First-principles data

* amorphous SiO2 surface with an OH density of 4.1 nm⁻², reaction [C2H3O2]* + Mo(C6H6)2 → [C2H3O2]Mo(C6H6)* + C6H6 at a full inhibitor layer of acetic acid (bound by AcOH + OH* → C2H3O2* + H2O; 3.4 per nm²), surface cell area 1.45 nm²: optB88-vdW//r2SCAN+rVV10 (remark: not checked against measurements; a structure isn't fully relaxed; from a constrained structure, not a true saddle; one patch of a glass that a learned potential made; the slab has a lower form) apparent barrier (transition state vs. separated reactants) 0.95 eV
* amorphous Al2O3 surface with an OH density of 7.2 nm⁻², reaction O-H* + HfCl4 → O-HfCl3* + HCl at a full inhibitor layer of aniline (bound by aniline + OH* → C6H6N* + H2O; 4.5 per nm²), surface cell area 1.11 nm²: rev-vdW-DF2//r2SCAN+rVV10 (remark: not checked against measurements; from a constrained structure, not a true saddle; one patch of a glass that a learned potential made; other bonds change too; the slab has a lower form) apparent barrier (transition state vs. separated reactants) 4.79 eV, activation barrier relative to the adsorbed state 5.10 eV, transition-state destabilization by the inhibitor (positive if raised), inhibited minus uninhibited surface at their respective best sites 6.12 eV